Calculated properties

1. Al3N2As in Imm2, neutral As vacancy, 30-atom cell, from the pure elements: PBE+D3 (remark: doubtful: it includes the strain energy of another functional's geometry) formation energy 1.43 eV
2. ScAg, thin film exposing the (110) face, thickness of about 10 Å, with substitution of the outermost Sc by Li: DFT-PBEsol mean distance to the nearest neighbour 2.792 Å, height between the outermost atoms 6.819 Å, distance from a replaced site to the nearest atom of the rest of the film 2.800 Å
3. orthorhombic TiRuO₄ in Cmmm, #65: revPBE magnetic moment 0.20 μB/atom
4. monoclinic Al₆P₃Sb₂As in C2, #5, neutral As-on-Sb antisite defect, 36-site supercell, all Δμ = 0 relative to the elemental phases: DFT-PBE formation energy -0.86 eV